Computed values

According to r²SCAN+rVV10, the band of the bend of OH bonded to Hf (2 modes per cell) at the reacting site before the step Hf-O-H* + Ti(OMe)4 → Hf-O-Ti(OMe)3* + MeOH (earlier: HfCl4 binds at O-H and loses Cl as HCl, then H2O replaces the grafted group's Cl with OH, releasing HCl (three times)) on (101)-oriented alpha-cristobalite SiO₂ with 4.9 Q3 Si-OH surface sites per nm² (cell area 1.6 nm²) (remark: not checked against measurements; less sure, as it couples to atoms that were held) has an I_IR per cell (E ⊥ surface) of 7.5 km/mol.